DFT results

formula & symmetry & method & result \\
\hline
BeZn4S4Se & Imm2 & PET-OMat-S (machine-learned potential) & lowest optical phonon at the zone centre (negative if imaginary) 59.87 cm⁻¹; mean lattice thermal conductivity at 300 K 11.53 W/(m K); mean lattice thermal conductivity at 300 K with a single isotope of each element 11.97 W/(m K) \\
Fe4Co2Al3Si3 & Imm2 & HSE06 & bulk modulus 249 GPa \\
Zr2CN & Pmmn & HSE06 & calculated band gap 0.00 eV \\
PbSc2SnO6 & R3 & PBEsol & formation energy -2.49 eV/atom \\